First-principles data

When brittle cleavage on a (100) plane containing an interstitial helium layer in Mo (molybdenum) (Im3̄m) (1 He per 4 primitive in-plane unit cells (planar density 2.52 × 10¹⁴ cm⁻²), electrically neutral cell, fracture plane between layers initially 1.58 Å apart) is calculated with r2SCAN meta-GGA (remark: not checked against measurements; r2SCAN probably overstates the clean faces' magnetism), the change in rigid work of separation per He atom relative to the pure crystal is -4.65 eV, the maximum traction under rigid separation is 31.4 GPa and the relative change in cohesive strength (peak traction) vs. the pure crystal is -26.7 %.